According to r²SCAN, vacancy-assisted beryllium migration in NbN (P-6m2, hexagonal) (on N's site, paired with a vacancy of N) has a Bader atomic charge of beryllium in the transition-state configuration of 0.75 e, a local magnetic moment on Be in the transition state of 0 μB, a relaxation volume ΔV_rel at the transition state of 7.3 Å3 and a minimum Be-Nb distance at the transition state of 2.21 Å.
According to r²SCAN, the vacancy-beryllium pair (V_As–Be_Ga) in CuAu-I ordered GaInAs₂ (In and Ga in alternate (001) planes (the real alloy is mostly random), charge +2, atom: Be with 3 As at 2.21 to 2.23 Å, part of the defect) has a ground-state Bader charge of Be of 1.54 e.
At the r²SCAN level, beryllium in an interstitial position in VN (P-6m2, hexagonal) (remark: a structure wasn't relaxed in its final electronic state) shows a QTAIM atomic charge q(Be) of 1.31 e, a local magnetic moment on Be of 0 μB, a trace of the relaxation volume tensor of 6.3 Å3 and a shortest beryllium-nitrogen distance of 1.59 Å.
At the r²SCAN level, interstitial Be in TiSi2 (Cmcm) shows a QTAIM atomic charge q(Be) of 1.47 e, a local magnetic moment on Be of 0 μB, a trace of the relaxation volume tensor of 9.8 Å3, a shortest beryllium-silicon distance of 2.08 Å and a shortest beryllium-titanium distance of 2.70 Å.
According to r²SCAN, vacancy-assisted beryllium migration in NbSi₂ (P6₂22, hexagonal) (on Si's site, paired with a vacancy of Si) has a Bader charge of Be in the lowest-energy configuration of 0.98 e, a Be magnetic moment in the lowest-energy configuration of 0 μB, a ground-state relaxation volume of -2.9 Å3, a shortest Be-Si distance in the lowest-energy state of 2.46 Å and a shortest Be-Nb distance in the lowest-energy state of 2.62 Å.
At the r²SCAN level, the vacancy-fluorine pair (V_O–F_O) in wurtzite BeO (P6₃mc, hexagonal) (charge -1) (remark: leaves out electrons in basins with no nucleus) shows a Bader charge of one Be atom 1.2 Å from the defect center (lower value of the 2 types at that distance) of 1.45 e, a Bader charge of one Be atom 1.2 Å from the defect center (higher value of the 2 types at that distance) of 1.62 e, an average Bader charge of 2 Be atoms 2.1 Å from the defect center of 1.67 e, an average Bader charge of 2 O atoms 2.3 Å from the defect center of -1.73 e, an average Bader charge of 2 O atoms 2.4 Å from the defect center of -1.76 e and an average Bader charge of 2 Be atoms 2.6 Å from the defect center of 1.72 e.
At the r²SCAN level, a single Be impurity in porous organosilicate glass (SiCOH) with methyl groups numbering two-thirds of the Si atoms (charge +2, mean over cells' lowest sites) (remark: the glass is a bond-switching model) shows an electrons lost by Be according to Bader charge analysis of 1.77 e and a total magnetic moment of 0.0 μB.